| Crystal | System | Theory | Remark | Harmonic wavenumber [cm-1] | Harmonic wavenumber with D in place of H [cm-1] |
|---|---|---|---|---|---|
| H/Si(001)-(2×1) (fully covered apart from the reacting sites) | band of the rock of SbH2 bonded to Ge (one mode per cell) at the reacting site after the step SbH3(g) → SbH2* + H* (at the two atoms of one dimer (bare Ge and bare Ge)), computational cell 2.4 nm² in area | r²SCAN+rVV10 | the product may have lower forms | 517 | 370 |